DFT results

* HfTa2SiGe in Pmc21, No. 26: AM05 N(E) within ~0.4 eV of EF 0.322 states/eV per atom
* Hf2CoCu3Al2 intermetallic in P3m1, No. 156, point defect Al_Cu[0] (next to 3 Al, 1 Co, 3 Cu and 4 Hf), periodic cell with 32 atoms: DFT (r2SCAN) N(E) within ~0.4 eV of EF 0.398 states/eV per atom
* MnPd2Ga intermetallic in P4/mmm, No. 123, point defect Zn_Pd, 1 out of 16: BEEF-vdW N(E) within ~0.4 eV of EF 0.546 states/eV per atom, spin polarization around the Fermi energy -55.24 %, net spin magnetic moment per cell 32.37 Bohr magnetons, largest local magnetic moment (spin contribution) 3.782 Bohr magnetons
* LaPt4Ge12 (lanthanum platinum germanide) in Im-3, No. 204, point defect Pt_i[0], periodic cell with 34 atoms: DFT (PBEsol) N(E) within ~0.4 eV of EF 0.360 states/eV per atom
* SrPdAg4 in F-43m, neutral O interstitial, 24-atom cell: hybrid DFT (HSE06) N(E) within ~0.4 eV of EF 0.244 states/eV per atom
* NiAs-type SnCu, point defect Ga_Cu, 1 out of 16: hybrid DFT (HSE06) (remark: doubtful) N(E) within ~0.4 eV of EF 0.283 states/eV per atom
* Ga2Al4N3As3 in P3m1, No. 156, point defect Hg_Al (next to 4 As), 1 out of 12: DFT (LDA) N(E) within ~0.4 eV of EF 0.139 states/eV per atom
* Ta5Mo4 intermetallic in P-3m1, No. 164, point defect W_Mo (next to 8 Ta), 1 out of 16: DFT (PBEsol) N(E) within ~0.4 eV of EF 0.787 states/eV per atom
* TaW4S9Te in R3m, No. 160, point defect Te_W[0] (site 1 of 4), periodic cell with 45 atoms: TM N(E) within ~0.4 eV of EF 0.213 states/eV per atom
* Nb6RuIn intermetallic in Pm-3, No. 200, point defect Cu_Ru, 1 out of 4: mBEEF N(E) within ~0.4 eV of EF 0.872 states/eV per atom
* TaNbCAs in P-3m1, No. 164, point defect Si_As, 1 out of 8: hybrid DFT (HSE06) N(E) within ~0.4 eV of EF 0.260 states/eV per atom
* Ba3SrIr2O8 (barium strontium iridium oxide) in Amm2, No. 38: DFT (LDA) N(E) within ~0.4 eV of EF 0.491 states/eV per atom
* FeCoAs (iron cobalt arsenide) in P-62m, No. 189: hybrid DFT (HSE06) N(E) within ~0.4 eV of EF 0.239 states/eV per atom, spin polarization around the Fermi energy -5.61 %, largest local magnetic moment (spin contribution) 3.095 Bohr magnetons
* HfSbS4, P substituting for S (next to 2 Hf and 1 Sb) in a sheet, 1 in 24: BEEF-vdW N(E) within ~0.4 eV of EF 0.267 states/eV per atom
* Pt4Ag intermetallic in R-3m, No. 166, point defect V_Pt[0] (next to 3 Ag and 9 Pt), periodic cell with 35 atoms: r2SCAN+SOC N(E) within ~0.4 eV of EF 1.050 states/eV per atom
* NiAuSn4 intermetallic in P4/mmm, No. 123, point defect Sn_Au[0], periodic cell with 24 atoms: DFT (PBEsol) N(E) within ~0.4 eV of EF 0.475 states/eV per atom
* SnO, N substituting for O in a sheet, 5.56% N: DFT (r2SCAN) N(E) within ~0.4 eV of EF 0.139 states/eV per atom
* RhCo2Ni3Al6 intermetallic in P4mm, No. 99, point defect Pd_Rh, 1 out of 4: DFT (PBEsol) N(E) within ~0.4 eV of EF 0.469 states/eV per atom, largest local magnetic moment (spin contribution) 0.000 Bohr magnetons
* Y5NiPb3 in P63/mcm, neutral Y-on-Ni antisite, 36-atom cell: DFT (r2SCAN) N(E) within ~0.4 eV of EF 0.737 states/eV per atom
* Cu6InSn intermetallic in P-6m2, No. 187: r2SCAN+D3(BJ) N(E) within ~0.4 eV of EF 0.280 states/eV per atom
* Pt2BiTe3 in P-3m1, neutral Te vacancy, 36-atom cell: hybrid DFT (HSE06) N(E) within ~0.4 eV of EF 0.339 states/eV per atom
* TlCoF6 in R-3, Ge substituting for Tl, 1 in 4: vdW-DF2 (remark: doubtful: the run may have ended in a false, metastable or unconverged electronic or spin state) N(E) within ~0.4 eV of EF 0.590 states/eV per atom, spin polarization around the Fermi energy -37.81 %, net spin magnetic moment per cell 11.49 Bohr magnetons, largest local magnetic moment (spin contribution) 2.565 Bohr magnetons
* Cs2TaBr6 in Fm-3m, neutral Ta interstitial, 36-atom cell: DFT (LDA) N(E) within ~0.4 eV of EF 0.657 states/eV per atom
* TaNbMo2C2 (tantalum niobium molybdenum carbide) in P3m1, No. 156, point defect W_Ta, 1 out of 4: optB88-vdW N(E) within ~0.4 eV of EF 0.406 states/eV per atom
* Fe3Pd4Ni intermetallic in C2/m, No. 12, point defect Ag_Pd, 1 out of 16: DFT (r2SCAN) N(E) within ~0.4 eV of EF 0.653 states/eV per atom, spin polarization around the Fermi energy -62.14 %, net spin magnetic moment per cell 47.22 Bohr magnetons, largest local magnetic moment (spin contribution) 3.481 Bohr magnetons
* rutile VO2, point defect Sc_V, 1 out of 8: hybrid DFT (HSE06) N(E) within ~0.4 eV of EF 0.039 states/eV per atom, spin polarization around the Fermi energy 100 %, net spin magnetic moment per cell 6 Bohr magnetons, largest local magnetic moment (spin contribution) 1.026 Bohr magnetons
* Mg3Zn2Sn intermetallic in P4/mmm, No. 123: optB88-vdW (remark: doubtful) N(E) within ~0.4 eV of EF 0.339 states/eV per atom
* TiTa6Nb2 intermetallic in P-3m1, No. 164, point defect Mo_Nb, 1 out of 8: HISS N(E) within ~0.4 eV of EF 0.968 states/eV per atom
* CaPd2PAs in I4mm, No. 107, point defect Sn_As, 1 out of 9: MS1 N(E) within ~0.4 eV of EF 0.403 states/eV per atom
* BaPdCu5P2 in P4/mmm: WC N(E) within ~0.4 eV of EF 0.347 states/eV per atom
* La2Ir3ZnGe4 (lanthanum iridium zinc germanide) in C222, No. 21, point defect V_Ge[0] (site 1 of 3), periodic cell with 30 atoms: r2SCAN+SOC N(E) within ~0.4 eV of EF 0.489 states/eV per atom
* SnGe3 (tin germanide) in R-3m, No. 166, point defect Si_Sn, 1 out of 8: LAK N(E) within ~0.4 eV of EF 0.052 states/eV per atom